DFT results

GeSi5 (Imm2)
functional: GGA-PBE
remark: doubtful: it includes the strain energy of another functional's geometry
E_form: 0.0 eV per atom

InBi (P4/nmm), (001) surface, 19.5 Å film
functional: PW91
theoretical band gap: 0.0 eV

trigonal ordered Sn0.125Si0.875 (P3m1, No. 156), P_Si (site 1 of 7), sublattice concentration 1/28
functional: WC
electronic density of states near the Fermi level (within about 0.4 eV): 0.167 states/eV per atom

PdNiGeSi, (010) surface slab, around 12 Å in thickness, indices relative to the ordered structure's axes
functional: LDA
electronic density of states near the Fermi level (within about 0.2 eV): 0.539 states/eV per atom